Computed values

Task: estimate the r2SCAN+rVV10 on rev-vdW-DF2 geometries result for an ordered monolayer of the alcohol C18H38O (R-OH → RO* + ½ H2, R = octadecyl) on bare Rh(111) (remark: not checked against measurements; a small difference, which magnifies errors).
Answer: reaction energy per added molecule (on going from 4.02 to 4.60 per nm², negative if favourable) -1.4 eV and reaction energy per added molecule (on going from 4.60 to 5.36 per nm², negative if favourable) -0.3 eV